Calculated properties

| Crystal | Space group | Theory | Remark | Magnetic moment [μB per atom] |
|---|---|---|---|---|
| monoclinic LaVI$_{5}$O$_{16}$ | P2$_{1}$/c | MS2 | - | 0.0 |
| o-Fe$_{7}$C$_{3}$ | Pnma | r²SCAN+D4 | - | 1.5 |
| tetragonal OsO$_{2}$ | P4$_{2}$/mnm | r²SCAN0 | in its own antiferromagnetic order | 0.0 |
| TiFe | Pm-3m | GGA-PBEsol | - | 0.0 |
| CsCl-type HfCo | - | GGA-PBEsol | - | 0.3 |
| TiOCl | Pmmn | B3LYP | it relaxed far from the starting structure; in its own antiferromagnetic order | 0.0 |
| orthorhombic Rh$_{2}$Si | Pnma | AM05 | - | 0.0 |
| Ba$_{2}$YCu$_{4}$O$_{8}$ (Y124) | - | B3LYP | - | 0.0 |